Simulation summary

rhombohedral AgIr2LiO6 in #146 / MACE-MPA-0 (machine-learned potential) / formation energy -0.86 eV per atom
cadmium dichloride (CdCl2), free-standing 2D crystal / r2SCAN+D3(BJ) / formation energy -1.36 eV per atom
monoclinic LiH3NCl in #4 / DFT (LDA) (remark: doubtful: it includes the strain energy of another functional's geometry) / formation energy -1.03 eV per atom [experiment: LiH3NCl (phase not stated): formation enthalpy -121.1 kcal/mol (single crystal)]
monoclinic AlKTe2 in #15 / DFT-r2SCAN / formation energy -0.95 eV per atom
MnRu2In3 in P4/mmm / DFT-PBEsol / formation energy 0.12 eV per atom
trigonal Zn2CdCuO4 in #156 / r2SCAN+rVV10 (remark: doubtful: it includes the strain energy of another functional's geometry) / formation energy -1.23 eV per atom
Ca2In3Cu2 in C2/m / PET-OMat-S (machine-learned potential) / formation energy -0.28 eV per atom
NbMoC2 in P-62m / DFT-r2SCAN / formation energy -0.22 eV per atom
Mg2NbSb3 in Cmcm / DFT-r2SCAN / formation energy -0.13 eV per atom
1T-tantalum disulphide / rVV10 / formation energy -1.13 eV per atom [experiment: TaS2 (phase not stated): formation enthalpy -84.6 kcal/mol (298 K)]
trigonal InGeS3 in #162 / DFT (LDA) / formation energy -0.53 eV per atom
PtTi7 in Fm-3m / LAK (remark: doubtful: it includes the strain energy of another functional's geometry) / formation energy -0.14 eV per atom